Calculated properties

DFT (r2SCAN) run on Ti4NbCN4 in R-3m, neutral Ti vacancy (next to 6 N), 40-atom supercell, referenced to the pure elements finished: defect formation enthalpy ΔHf = 3.29 eV
DFT-LDA run on In8P7As in Pmmm, neutral In vacancy (site 3 of 4), 32-atom supercell, referenced to the pure elements (remark: doubtful: it includes the strain energy of another functional's geometry) finished: defect formation enthalpy ΔHf = 2.22 eV
r2SCAN+SOC run on Ta2W4Mo in R-3m, neutral H interstitial, 28-atom supercell, referenced to the pure elements (remark: doubtful: it includes the strain energy of another functional's geometry) finished: defect formation enthalpy ΔHf = 0.21 eV
WC run on GaAlSb2 in C222, neutral antisite Sb on the Ga sublattice (site 1 of 2), 24-atom supercell, referenced to the pure elements (remark: doubtful: it includes the strain energy of another functional's geometry) finished: defect formation enthalpy ΔHf = 1.81 eV
DFT (r2SCAN) run on Co2GeSi in R3, neutral Co vacancy (site 3 of 4), 32-atom supercell, referenced to the pure elements (remark: doubtful: the cells may be in different spin or electronic states, so their differences needn't come from the stated change) finished: defect formation enthalpy ΔHf = 0.88 eV
DFT (r2SCAN) run on Ga7P2As5 in I-4m2, neutral antisite Ga on the P sublattice, 28-atom supercell, referenced to the pure elements finished: defect formation enthalpy ΔHf = 2.54 eV
PET-OMAD-S (machine-learned potential) run on Ca3Au2AgIn3 in P31m, neutral antisite Au on the In sublattice, 27-atom supercell, referenced to the pure elements finished: defect formation enthalpy ΔHf = 0.03 eV
hybrid DFT (HSE06) run on Sr2Au7Zn in P-4m2, neutral Au vacancy (site 2 of 5), 30-atom supercell, referenced to the pure elements (remark: doubtful: it includes the strain energy of another functional's geometry) finished: defect formation enthalpy ΔHf = 0.60 eV
DFT (r2SCAN) run on Ba2TiNbO6 in Fm-3m, neutral H interstitial, 30-atom cell, from the pure elements finished: defect formation enthalpy ΔHf = 1.94 eV
r2SCAN+D3(BJ)-ATM+SOC run on HfTa4VC4 in R-3m, neutral Ta vacancy (site 1 of 2), 40-atom supercell, referenced to the pure elements (remark: doubtful: it includes the strain energy of another functional's geometry) finished: defect formation enthalpy ΔHf = 5.92 eV
hybrid DFT (HSE06) run on Co2NiCuAl4 in Amm2, neutral antisite Cu on the Ni sublattice, 32-atom supercell, referenced to the pure elements (remark: doubtful: it includes the strain energy of another functional's geometry) finished: defect formation enthalpy ΔHf = 1.08 eV
DFT (r2SCAN) run on Cs4RbKSb2 in P-6m2, neutral K-on-Rb antisite, 32-atom cell, from the pure elements finished: defect formation enthalpy ΔHf = -0.09 eV
MACE-MPA-0 (machine-learned potential) run on Cs2UO2Cl4 in C2/m, neutral U vacancy, 36-atom supercell, referenced to the pure elements finished: defect formation enthalpy ΔHf = 13.89 eV
r2SCAN+SOC run on In6P2As3Sb in C2, neutral In-on-As antisite (site 3 of 3), 36-atom cell, from the pure elements (remark: doubtful: it includes the strain energy of another functional's geometry) finished: defect formation enthalpy ΔHf = 2.13 eV
PET-OMAD-S (machine-learned potential) run on Ga8NP7 in R3, neutral Ga vacancy (site 4 of 4), 32-atom supercell, referenced to the pure elements finished: defect formation enthalpy ΔHf = 3.44 eV
DFT (PBEsol) run on Ta3Si2 in P4/mbm, neutral Si vacancy, 30-atom supercell, Si-rich conditions finished: defect formation enthalpy ΔHf = 2.00 eV